Simulation summary

ordered Sn0.6Ge0.3Si0.1 (Cm, monoclinic) was studied in HSE06, where its electronic DOS in a window of about ±0.4 eV centered on the Fermi energy equals 0.068 states/eV per atom.